Compound  Case  Functional  Remark  Result
a-HfO2 at 6.7 OH nm⁻² with surface-bound O-Ru(C6H6)(chd·H)* from the Ru(C6H6)(chd) + O-H* step that moves H onto chd  reaction Ru(C6H6)(chd·H)* + H2 → RuH(C6H6)* + chd·H2, 1.19 nm² surface unit cell, gas-phase pressure of 10 Pa  transition-state theory on ωB97M-V//r²SCAN+rVV10  not checked against measurements; a lower path may exist; one patch of a glass that a learned potential made; other bonds change too  log10 of the net rate per site in s⁻¹, ignoring competing reactions (150 °C) -4.1; log10 of the net rate per site in s⁻¹, ignoring competing reactions (250 °C) -2.7; log10 of the net rate per site in s⁻¹, ignoring competing reactions (350 °C) -1.7; log10 of the net rate per site in s⁻¹, ignoring competing reactions (450 °C) -1.0
bare W(110)  H2 adsorbed on a full inhibitor layer of butyl(dimethylamino)dimethylsilane (bound by SiMe2(nBu)(NMe2) → SiC8H20N* + ½ H2; 2.0 per nm²), 1.48 nm² cell, gas at 10 Pa  transition-state theory on optB88-vdW//r²SCAN+rVV10  r2SCAN+rVV10 missed its lab check on layers' densities and losses  log10 of the equilibrium fractional coverage by the intact molecule, ignoring reactions (250 °C) -5.6
non-crystalline SiO2 with 4.1 surface OH groups per square nanometer  reaction O-[C3H9Si]* + Cu(dmap)2 → O-Cu(dmap)* + [C3H9Si]dmap (Cu(dmap)2 = bis(1-dimethylamino-2-propoxo)copper) at a full inhibitor layer of (dimethylamino)trimethylsilane (bound by SiMe3(NMe2) + H* → SiC3H9* + C2H7N; 2.8 per nm²), less one molecule per cell,, 1.45 nm² surface unit cell, gas-phase pressure of 10 Pa  transition-state theory on HSE06-D3(BJ)//r²SCAN+rVV10  not checked against measurements; an unconfirmed saddle; one patch of a glass that a learned potential made; the slab has a lower form; with estimated vibrations  log10 of the rate constant of the reaction from the adsorbed state in s⁻¹ (250 °C) -9.4
clean TiN(100)  reaction RuCpEt(CO)2 → Ru(C5H5)Et(CO)* + CO* (RuCpEt(CO)2 = dicarbonyl(cyclopentadienyl)(ethyl)ruthenium) at a full inhibitor layer of bis(dimethylamino)dimethylsilane (bound by SiMe2(NMe2)2 → SiC4H12N* + C2H6N*; 1.1 per nm²), less one molecule per cell,, 1.78 nm² surface unit cell, gas-phase pressure of 10 Pa  transition-state theory on rev-vdW-DF2//r²SCAN+rVV10  not checked against measurements; an unconfirmed saddle; other bonds change too; the product can fall back, so it assumes a further step that takes 1 s; with estimated vibrations  log10 of the net rate per site in s⁻¹, ignoring competing reactions (150 °C) -7.3; log10 of the net rate per site in s⁻¹, ignoring competing reactions (250 °C) -9.0; log10 of the net rate per site in s⁻¹, ignoring competing reactions (350 °C) -10.2